Calculated properties

* amorphous InGaZnO4 of low density (4.75 g/cm³), O atom (bonded to 3 In; 3.43 Å from the defect) at an O vacancy holding one H (charge -1; as H on metal; the missing O was bonded to 3 In; nearest metals In at 2.0 Å, In at 2.2 Å, In at 2.3 Å, Ga at 3.2 Å and Zn at 3.6 Å): LAK on r2SCAN geometries (remark: such values missed their lab check; a learned potential made the glass; it may ionize in a larger cell; metals trap two of the electrons, and in HSE06 such forms are almost never as stable as charge +1) quadrupole coupling C_Q of ¹⁷O 4.88 MHz